Q: What does DFT-LDA give for Ge-substituted ZrO2 with the tetragonal P42/nmc structure and an Ge cation fraction of 6.25% (clamped to the polar phase's (001) plane at -2% biaxial strain, in its own lowest orientation, one quasi-random Zr30Ge2O64 cell) (remark: the same calculation in r2SCAN+rVV10 missed its lab check)?
A: The mean static permittivity (at fixed strain) is 31.8, the static permittivity normal to the film (at fixed strain, with its fourfold axis in the film's plane) is 35.7, the lowest principal static permittivity (at fixed strain) is 22.4, the middle principal static permittivity (at fixed strain) is 35.7 and the highest principal static permittivity (at fixed strain) is 37.2.

Task: estimate the RPBE//r²SCAN+rVV10 result for the reaction Ga(CH3)2* + H* → GaCH3* + CH4(g) (elimination from an adsorbed fragment; the group's CH3 leaves with the other site's H) at neighbouring atoms of two dimers in one row (Ge-Ga(CH3)2 and Ge-H) on otherwise H-terminated Ge(001)-(2×1) (2.56 nm² cell) (remark: not checked against measurements).
Answer: reaction energy (to the separated products) -0.20 eV, reaction energy (to the adsorbed products, before desorption) 0.03 eV and desorption energy of the gaseous product -0.23 eV